First-principles data

* Ti3Ru2Ir in #123: r2SCAN c-axis resistivity scaling figure of merit (ρ0λ) 22.90 10⁻¹⁶ Ω m²
* CaPtSi3 in I4mm: r2SCAN c-axis resistivity scaling figure of merit (ρ0λ) 18.99 10⁻¹⁶ Ω m²
* ZrTa2Nb3 in #123: r2SCAN c-axis resistivity scaling figure of merit (ρ0λ) 9.410 10⁻¹⁶ Ω m²
* Zn2Cu3Ge in #166: PBEsol c-axis resistivity scaling figure of merit (ρ0λ) 10.69 10⁻¹⁶ Ω m²